[PBE] In2CO (space group P3m1, #156), Cl_O defect, 1 in 9: electronic DOS in a window of about ±0.4 eV centered on the Fermi energy = 0.169 states/eV per atom
[PBEsol] ordered ZrSi0.5Ge0.5 (space group Pmn21, #31): electronic DOS in a window of about ±0.4 eV centered on the Fermi energy = 0.303 states/eV per atom
[PW91] NbWTi2O8 (space group Cm, #8): electronic DOS in a window of about ±0.4 eV centered on the Fermi energy = 0.210 states/eV per atom
[PBEsol] ordered Zr0.5Ti0.5N (space group P3m1, #156), Hf_Zr defect, 1 in 9: electronic DOS in a window of about ±0.4 eV centered on the Fermi energy = 0.290 states/eV per atom
[LDA] W3NbS7Se (space group P3m1, #156), Sb_S defect (site 5 of 7), 14.3% Sb: electronic DOS in a window of about ±0.4 eV centered on the Fermi energy = 0.333 states/eV per atom
[PBEsol] L21 NbNi2Al, Mo_Nb defect, 1 in 8: electronic DOS in a window of about ±0.4 eV centered on the Fermi energy = 0.697 states/eV per atom
[PBE] Fe3Co2NiSn6 (space group Cmmm, #65): electronic DOS in a window of about ±0.4 eV centered on the Fermi energy = 0.726 states/eV per atom, near-EF spin polarization = -9.58 %, largest on-site spin moment = 2.192 Bohr magnetons, excess enthalpy over a mechanical mixture of P6/mmm FeCoSn2 and P6/mmm FeNiSn2 = -2.682 meV per atom
[PW91] ordered Hf0.25Zr0.75Si2 (space group C222, #21): electronic DOS in a window of about ±0.4 eV centered on the Fermi energy = 0.345 states/eV per atom
[r²SCAN] ordered Hf0.75Zr0.25N (space group Pm-3m, #221): electronic DOS in a window of about ±0.4 eV centered on the Fermi energy = 0.289 states/eV per atom
[PBEsol] MgInAl10 (space group C2/m, #12): electronic DOS in a window of about ±0.4 eV centered on the Fermi energy = 0.379 states/eV per atom, excess enthalpy over a mechanical mixture of P2/m InAl5 and P2/m MgAl5 = -9.925 meV per atom
[PBEsol] MnTe2 (manganese ditelluride) (space group Pa-3, #205), Bi_Te defect, 1 in 16 (remark: not the ground state): electronic DOS in a window of about ±0.4 eV centered on the Fermi energy = 0.811 states/eV per atom, near-EF spin polarization = -34.07 %, total magnetic moment per cell = 24.16 Bohr magnetons, largest on-site spin moment = 3.284 Bohr magnetons
[r²SCAN] Ti2NbN3 (space group Pmmm, #47), C_N defect (site 3 of 4), 8.33% C: electronic DOS in a window of about ±0.4 eV centered on the Fermi energy = 0.421 states/eV per atom
[PBE] CaCdSn (space group P31m, #157), neutral V_Sn defect (next to 3 Ca and 6 Cd), 27-atom cell: electronic DOS in a window of about ±0.4 eV centered on the Fermi energy = 0.258 states/eV per atom
[optB88-vdW] Cu2Al3 (space group P-3m1, #164): electronic DOS in a window of about ±0.4 eV centered on the Fermi energy = 0.280 states/eV per atom
[PBEsol] TiIrO4 (space group Cmmm, #65), neutral H_i defect, 24-atom cell: electronic DOS in a window of about ±0.4 eV centered on the Fermi energy = 0.318 states/eV per atom
[optB86b-vdW] Ca2InN (space group P21/m), S substituting for N, 1 in 8: electronic DOS in a window of about ±0.4 eV centered on the Fermi energy = 0.258 states/eV per atom
[PBE] ZrNiGeSi (space group Pm, #6): electronic DOS in a window of about ±0.4 eV centered on the Fermi energy = 0.526 states/eV per atom
[r²SCAN] Li2CSe3 (space group P63/mcm, #193), B_C defect, 16.7% B (remark: doubtful): electronic DOS in a window of about ±0.4 eV centered on the Fermi energy = 0.169 states/eV per atom
[PBEsol] HgFeAl4S8 (space group F-43m, #216): electronic DOS in a window of about ±0.4 eV centered on the Fermi energy = 0.202 states/eV per atom, near-EF spin polarization = -97.70 %, largest on-site spin moment = 3.244 Bohr magnetons
[PBE] ε-Fe2N-type ditungsten carbide: electronic DOS in a window of about ±0.4 eV centered on the Fermi energy = 0.557 states/eV per atom
[PBEsol] ordered La5Sn3I0.5Cl0.5 (space group P-31m, #162): electronic DOS in a window of about ±0.4 eV centered on the Fermi energy = 0.858 states/eV per atom, excess enthalpy over a mechanical mixture of P63/mcm La5Sn3I and P63/mcm La5Sn3Cl = 4.016 meV per atom
[PBE] ordered Hf0.2Ti0.8N (space group R-3m, #166), neutral H_i defect, 40-atom cell: electronic DOS in a window of about ±0.4 eV centered on the Fermi energy = 0.381 states/eV per atom
[LDA] ordered Si0.5Ge0.25Sn0.25 (space group P3m1, #156), In_Si defect (next to 1 Ge and 3 Sn), 25% In: electronic DOS in a window of about ±0.4 eV centered on the Fermi energy = 0.183 states/eV per atom
[PBEsol] V3Si (trivanadium silicide) (space group P42/mmc, #131), under +1.5% of biaxial strain in the (001) plane (remark: doubtful): electronic DOS in a window of about ±0.4 eV centered on the Fermi energy = 1.121 states/eV per atom